DFT results

[optB86b-vdW] rhombohedral Sc2InSe (scandium indium selenide) [R3m] (remark: doubtful: it includes the strain energy of another functional's geometry): enthalpy of formation = -0.99 eV atom⁻¹
[vdW-DF-cx] trigonal Hg2ZnSTe2 [P3m1]: enthalpy of formation = -0.22 eV atom⁻¹
[HSE06] orthorhombic TaNiGa intermetallic [Cmcm] (remark: doubtful: it includes the strain energy of another functional's geometry): enthalpy of formation = -0.34 eV atom⁻¹
[HSE06] hexagonal NaZnP (sodium zinc phosphide) [P-6m2]: enthalpy of formation = -0.46 eV atom⁻¹
[HSE06] BeMg3S4 [I-42m]: enthalpy of formation = -1.41 eV atom⁻¹
[PBEsol] monoclinic NbNi5 intermetallic [C2/m]: enthalpy of formation = -0.21 eV atom⁻¹
[HSE06] orthorhombic Hg3PbS2Se2 [Pmm2], atomic ordering with Aem2 symmetry: enthalpy of formation = -0.27 eV atom⁻¹
[PET-OMat-S (machine-learned potential)] trigonal Pt2VMo2Se10 (platinum vanadium molybdenum selenide) [P-3m1] (remark: doubtful: it includes the strain energy of another functional's geometry): enthalpy of formation = -0.39 eV atom⁻¹